compound & space group & case & method & remark & result \\
\hline
non-crystalline In–Ga–Zn oxide with [In]:[Ga]:[Zn] = 3:2:1 & - & O atom (bonded to 3 In and 1 Ga; 1.53 Å from the defect) at an O vacancy (charge +2; the missing O was bonded to 2 In, 1 Ga and 1 Zn; nearest metals Ga at 2.0 Å, In at 2.1 Å, Zn at 2.2 Å, In at 2.2 Å and In at 3.4 Å) & LAK on r2SCAN geometries & such values missed their lab check; a learned potential made the glass & ¹⁷O quadrupole coupling constant (C_Q) -4.46 MHz \\
OH-terminated amorphous SiO2 (4.1 OH nm⁻²) & - & band of the Hf-N stretch of N bonded to two C and Hf (mixed with the rock of CH3 bonded to N; symmetric N-C stretch of CH3 bonded to N; the higher in wavenumber of 2 such; one mode per cell) at the reacting site before the step O-H* + O-Hf(C5H5)(NMe2)2* → (O)2Hf(C5H5)(NMe2)* + HNMe2 (earlier: HfCp(NMe2)3 binds at O-H and loses NMe2 as HNMe2), supercell cross-section 1.5 nm² & r2SCAN+rVV10 & one small patch, and a learned potential made the glass & average interatomic distance in the bonds that stretch 2.006 Å; Cartesian force constant of the bonded pair projected onto the bond axis 19.8 eV/Å²; weight of the assigned motion in the band 43 % \\
single H atom adsorbed on V(110) & - & - & transition-state theory on RPBE with PBEsol's prefactor & the same calculation in r2SCAN+rVV10 missed its lab check on barriers; the slab's magnetism may be an artefact & per-path rate constant for hopping in the lowest-barrier direction at 25 °C 6.3e+08 s⁻¹; per-path rate constant for hopping in the lowest-barrier direction at 100 °C 4.8e+09 s⁻¹; per-path rate constant for hopping in the lowest-barrier direction at 250 °C 5.1e+10 s⁻¹; per-path rate constant for hopping in the lowest-barrier direction at 400 °C 1.9e+11 s⁻¹ \\
ruthenium metal & P6_3/mmc & ordered alloy with Ag substituting for 1 of 16 Ru atoms, P-6m2 Ru15Ag simulation cell, zero net charge & GGA-PBEsol & - & lattice constant a_avg expressed for the parent unit cell 2.700 Å; average c-axis length normalized to the host unit cell 4.275 Å \\
a shorted capacitor of polar (Pca21) Hf0.5Zr0.5O2 (001) between Ti-ended TiN(111) electrodes & - & 8 cation planes thick, ordered alloy, rock-salt TiN strained to fit the film, abrupt single-domain model, polarization counted from cubic fluorite, with 1/2 O added and 1/2 H added for each outermost cation at its top interface, polarized toward the top interface, at the interface that the polarization points toward & r2SCAN+rVV10 & not checked against measurements; the film reconstructed here & area-normalised count of contacts from film oxygen to electrode titanium 34.1 per nm²; d_min(O_film–Ti_electrode) 2.07 Å; average O(film)–Ti(electrode) bond length 2.17 Å; area-normalised count of contacts from film hydrogen to electrode titanium 1.3 per nm²; d_min(H_film–Ti_electrode) 2.12 Å; average H(film)–Ti(electrode) bond length 2.12 Å \\
Rh(CH2CHCH2)(CO)2* on CO-precovered Rh(111), 7.9 CO nm⁻² & - & cell cross-section 1.01 nm^2 & r2SCAN+rVV10//rev-vdW-DF2 & the same calculation in rev-vdW-DF2 missed its lab check on clean surfaces; the slab's lower magnetic state isn't used & adsorbate binding energy (negative = attractive) -2.83 eV; change in adsorbate binding energy from the clean surface (positive = weakened, negative = strengthened) 0.96 eV \\
Ir(CH2CHCH2)(CO)3(a) → Ir(CO)3(a) + CH2CHCH2(a) on oxygen-precovered iridium (211) at 7.7 O nm⁻² & - & cell cross-section 1.82 nm^2 & rev-vdW-DF2 & the barrier may be too high, as the path starts above the reactants' lowest state; a lower path may have been missed & d(Ir–C) at the transition state for the bond being cleaved 2.49 Å; magnitude of the imaginary frequency at the transition state in the rigid-slab approximation 79 cm^-1; Bader charge on the adsorbate in the transition state (net) -0.10 e; ZPVE correction to the forward barrier height -0.04 eV \\
HfO2(-111) (monoclinic, fluorinated surface, 18.3 F/nm²) & - & ligand transfer F* + SiHCl(CH3)2 → H* + SiFCl(CH3)2, which hands H to a top Hf atom (originally bonded to 5 F and 3 O), 1.31 nm^2 surface supercell & rev-vdW-DF2//r2SCAN+rVV10 & r2SCAN+rVV10 missed its lab check on barriers; the product has a lower form; the starting site has a lower form; the surface is metastable, as it has a lower form & overall barrier including desorption (largest rise from any state to a later one) 1.28 eV \\
wurtzite Zn0.67Mg0.33O doped with Ga (4.17% of cation sites), charge-compensated by cation vacancies (2.08% of cation sites) & - & fully relaxed, single Zn29Mg16Ga2O48 SQS & r2SCAN+rVV10 & - & mass per unit volume 4.719 g/cm^3; effective polar phonon frequency perpendicular to the c axis 435 cm^-1; effective polar phonon frequency along the c axis 384 cm^-1 \\
non-crystalline In–Ga–Zn oxide with [In]:[Ga]:[Zn] = 1:4:1 & - & Ga atom (bonded to 4 O; 3.24 Å from the defect) at interstitial H (charge -1; as a hydroxyl; nearest metals Ga at 2.5 Å, Ga at 2.5 Å, Ga at 2.7 Å, Ga at 2.9 Å and Zn at 2.9 Å) & LAK on r2SCAN geometries & such values missed their lab check; a learned potential made the glass; metals trap two of the electrons, and in HSE06 such forms are almost never as stable as charge +1; includes a lasting rearrangement of the glass & ⁷¹Ga NMR quadrupolar coupling parameter C_Q 19.9 MHz \\
bare Ge(100), with buckled dimers (p(2×2)) & - & N atom (bonded to 2 C and Si) of intact adsorbed SiH(NMe2)3, coverage 0.78 per nm² & r2SCAN ΔSCF on r2SCAN+rVV10 geometries & not checked against measurements & N 1s CLS (ref.: N bonded to 2 C and Si in SiH(NMe2)3 gas) 1.09 eV; initial-state N 1s binding-energy shift vs. N bound to 2 C and Si in gas-phase tris(dimethylamino)silane (TDMAS) 2.39 eV; ΔEFS(N 1s) relative to N bonded to 2 C and Si in gaseous SiH(NMe2)3 -1.30 eV \\
iridium monosilicide & Pnma & nickel substituting for silicon & RPBE on r2SCAN geometries & - & μ(Ni) 0.48 μ_B \\
aluminum & Fm-3m & Ti_Al-B_i pair, 108-site cell, d_pair = 4.46 Å, 1 host neighbor in common, CN(B–Al) = 6 & PBEsol on rescaled r2SCAN geometries & not checked against measurements; the interaction reaches far, so further shells and periodic images may matter; may not be converged with the k-mesh & binding energy (positive for attraction) 0.100 eV \\
wet-etch reaction in which liquid water breaks the Si-Si bond of silicon modeled as a SiH2(SiH3)-SiH3 cluster & - & model with 4 extra explicit waters, reacting directly in pure water without forming an adduct & ωB97M-V/C-PCM//B3LYP-D4 & this method missed its lab check & complexation free energy at 25 °C (reactant complex minus separated reactants) 33.1 kJ/mol; Gibbs free energy of the transition state (Si–O formation, Si–Si cleavage and 4 H transfers) relative to the separated reactants at 25 °C 142.5 kJ/mol; ΔG of the product complex vs. separated reactants (25 °C) -40.1 kJ/mol \\
amorphous In-Zn oxide (In:Zn = 2:1) & - & O atom (neighbours Zn at 1.97 Å (which has 4 O), Zn at 2.02 Å (5 O), In at 2.13 Å (6 O), In at 2.17 Å (6 O)), defect-free, quenched sample 5 & r2SCAN ΔSCF & not checked against measurements; a learned potential made the glass & core-electron binding energy shift ΔCEBE of O 1s from the O mean in the defect-free film 0.24 eV \\
clean monoclinic ZrO2(-111) surface & - & Si atom (bonded to 4 F, and to O of the surface) of intact adsorbed SiF4, surface concentration Γ = 0.75 nm⁻² & PBEsol ΔSCF on r2SCAN+rVV10 geometries & its lab check passed, but had no case like this; at best metastable, as a reacted form is lower & BE(Si 2p3/2) relative to E_vac of the surface prior to adsorption (single-line experimental calibration) 108.38 eV \\
amorphous In-Ga-Zn oxide (In:Ga:Zn = 2:1:2) & - & Zn atom (bonded to 4 O at 1.93 to 2.00 Å), defect-free, quenched sample 6 & LAK on r2SCAN geometries & such values missed their lab check; a learned potential made the glass & electric quadrupole interaction constant C_Q(⁶⁷Zn) 11.0 MHz \\
hydroxylated α-Al2O3(0001) (15.3 bridging OH/nm²) & - & band of the O-H stretch of hydrogen-bonded OH bonded to two Al and Ru (the higher in wavenumber of 2 such; one mode per cell) at the reacting site after the step O-H* + Ru(EtCp)2 → O-Ru(EtCp)* + EtCpH, supercell cross-section 1.4 nm² & rev-vdW-DF2 & such values missed their lab check in r2SCAN+rVV10; the product may have lower forms & ω_harm 3475 cm^-1 \\
amorphous InGaO_x (In/Ga = 3/1) & - & O atom (bonded to 3 In and 1 Ga; 2.58 Å from the defect) at an O vacancy with one H 3.2 Å away (charge -1; as H on metal; the missing O was bonded to 4 In; the metals nearest to the vacant site are In at 1.8 Å, In at 1.8 Å, In at 2.4 Å, In at 3.8 Å and In at 3.8 Å) & HSE06 on r2SCAN geometries & such values missed their lab check; a learned potential made the glass; metals trap two of the electrons, and in HSE06 such forms are almost never as stable as charge +1 & ¹⁷O quadrupole coupling constant (C_Q) -3.64 MHz \\
hexagonal La2O3 & P-3m1 & Ti on La's site, charge +2, spin 1/2, about Cs symmetry, nucleus: La with 7 O at 2.34 to 2.80 Å, 2.8 Å from the atom with the most spin, mean of 2 alike & r2SCAN on HSE06 geometries & the isotropic part lacks core polarization & isotropic part of the ¹³⁹La hyperfine tensor -11.8 MHz; axial component T of the ¹³⁹La A-tensor (A∥ = a_iso + 2T) -1.18 MHz \\
zirconium orthosilicate & I4_1/amd & helium diffusing interstitially, path: the lowest for long-range travel along one line, charge 0 & r²SCAN & not checked against measurements & activation energy for migration under hydrostatic strain, volume change -1.5% 0.057 eV; activation energy for migration under hydrostatic strain, volume change +1.5% 0.047 eV; activation energy for migration under -2% biaxial strain in the (001) plane 0.074 eV; activation energy for migration under +2% biaxial strain in the (001) plane 0.035 eV; migration energy at -1% strain under uniaxial stress along [100], most favorable orientation 0.081 eV; migration energy at +1% strain under uniaxial stress along [100], most favorable orientation 0.069 eV \\
ordered Ga0.875Al0.125As & F-43m & platinum in an interstitial position, alloy with an ordered atomic arrangement & DD-RSH-CAM & a lower state may be missing; a further charge may be stable; this method missed its lab check & lowest stable charge state 0.00 e \\
Ga2O3 in the amorphous state & - & O atom (bonded to 4 Ga; to 3 Ga without the defect; 1.74 Å from the defect) at an O vacancy (charge +2; the missing O was bonded to 3 Ga; nearest metals Ga at 1.8 Å, Ga at 2.1 Å, Ga at 2.4 Å, Ga at 2.8 Å and Ga at 3.3 Å) & r²SCAN & not checked against measurements; a learned potential made the glass; the structure isn't a minimum in HSE06; includes a lasting rearrangement of the glass; without the cell's charged background, about 0.2 eV higher per unit of positive charge; with the core hole its sign may differ & initial-state O 1s core-level binding energy shift relative to the O average in the defect-free film 0.46 eV; initial-state chemical shift of the O 1s XPS binding energy from the same atom's defect-free value 0.39 eV \\
titanium on W sites in the tetragonal WSi2(110) / Ta-terminated WC-type TaN(0001) coincidence interface & - & one impurity atom per 0.71 nm², near-coincidence match of 4:9 surface cells, in-plane rotation 0.2°, misfit accommodated by straining TaN 3.1% and 2.3% & r²SCAN & not checked against measurements; an idealized interface, with no sites tried inside the TaN; the host has moments that may be an artifact; the conductor would break within itself first & bulk-to-free-surface segregation energy of a substitutional solute, bulk WSi2 to WSi2 fracture surface (negative ⇒ segregation favoured) -0.66 eV \\